We ran DFT-PBE on Ir₂GaPb (space group P-6m2, no. 187) and found that its ⟨v_F⟩ is 4.090 10⁵ m/s.

When PtHg₂ (space group P4/mmm, no. 123) (+3% strain applied along the [110] axis) is calculated with MS2 (remark: doubtful), the ⟨v_F⟩ is 9.492 10⁵ m/s.

When β-CuPd is calculated with DFT-r2SCAN, the ⟨v_F⟩ is 4.236 10⁵ m/s.

We ran DFT (LDA) on Pd₂AgLi (space group Fm-3m, no. 225) (cell parameters taken from Pd₂AgCu) and found that its ⟨v_F⟩ is 3.241 10⁵ m/s.

When titanium monosulfide (space group P-6m2, no. 187) is calculated with DFT-PBEsol, the ⟨v_F⟩ is 2.178 10⁵ m/s.

We ran DFT-PBEsol on L11 NiCu and found that its ⟨v_F⟩ is 3.482 10⁵ m/s.

We ran PW91 on B11 TiAg (space group P4/nmm, no. 129) (+1.5% (001) biaxial strain) (remark: doubtful) and found that its ⟨v_F⟩ is 2.903 10⁵ m/s.

When CdHgTe₂ (space group P-6m2, no. 187) (at 2 GPa) is calculated with DFT (LDA), the ⟨v_F⟩ is 4.347 10⁵ m/s.

We ran DFT (LDA) on ZrTiSi₂ (space group Cmmm, no. 65) (remark: doubtful) and found that its ⟨v_F⟩ is 3.596 10⁵ m/s.

We ran DFT-PBE on CuTi (space group Pm-3m, no. 221) (cell parameters taken from CuZr) and found that its ⟨v_F⟩ is 2.907 10⁵ m/s and its largest atomic spin magnetic moment is 0.700 μB.

We ran DFT-PBEsol on HfMoN₂ (space group P-3m1, no. 164) and found that its ⟨v_F⟩ is 3.779 10⁵ m/s.

When LiErSe₂ (space group R-3m, no. 166) is calculated with DFT (LDA), the ⟨v_F⟩ is 0.351 10⁵ m/s and the largest atomic spin magnetic moment is 2.621 μB.

We ran DFT (LDA) on AgAsSe₂ (space group P4/mmm, no. 123) (remark: doubtful) and found that its ⟨v_F⟩ is 5.544 10⁵ m/s.

When Mo₂RhPt (space group Pmm2, no. 25) (-1.6% (100) biaxial strain) is calculated with DFT-r2SCAN (remark: doubtful), the ⟨v_F⟩ is 4.429 10⁵ m/s.

When In2NAs (space group R3m) is calculated with DFT-PBEsol (remark: doubtful), the ⟨v_F⟩ is 3.782 10⁵ m/s.

When ZrTiGe₂ (space group R-3m, no. 166) (-0.8% strain applied along the [0001] axis) is calculated with DFT-PBE (remark: doubtful), the ⟨v_F⟩ is 3.804 10⁵ m/s.

We ran DFT (LDA) on zirconium nitride (space group P6₃/mmc, no. 194) (-1.5% (0001) biaxial strain) (remark: doubtful) and found that its ⟨v_F⟩ is 4.970 10⁵ m/s.

When PdAu₂Sn (space group P3m1, no. 156) (at 8 GPa) is calculated with DFT (LDA) (remark: doubtful), the ⟨v_F⟩ is 7.132 10⁵ m/s.

We ran DFT-r2SCAN on ZrMoN₂ (space group P-6m2, no. 187) (+2% (10-10) biaxial strain) (remark: doubtful) and found that its ⟨v_F⟩ is 2.534 10⁵ m/s and its strain-induced change in total energy is 12.89 meV per atom.

When PbCdTe₂ (space group Cm, no. 8) is calculated with rev-vdW-DF2, the ⟨v_F⟩ is 3.608 10⁵ m/s.

We ran SCAN on EuSrSeTe (space group R3m, no. 160) and found that its ⟨v_F⟩ is 1.365 10⁵ m/s and its largest atomic spin magnetic moment is 6.656 μB.

When hcp rhenium (space group P6₃/mmc, no. 194) (+1.6% strain applied along the [1-100] axis) is calculated with DFT-r2SCAN (remark: doubtful), the ⟨v_F⟩ is 5.016 10⁵ m/s.

We ran DFT-PBEsol on L11 CuPt and found that its ⟨v_F⟩ is 7.505 10⁵ m/s, its ħω_p (directional average) is 7.016 eV, its unscreened plasma energy in the basal plane is 7.855 eV, its ω_p ∥ c is 4.926 eV, its ρ_0λ averaged over transport directions is 8.252 10⁻¹⁶ Ω m² and its in-plane ρλ product is 6.727 10⁻¹⁶ Ω m².

We ran rSCAN on LiRhPtBi (space group F-43m) (at 6 GPa) and found that its ⟨v_F⟩ is 3.314 10⁵ m/s.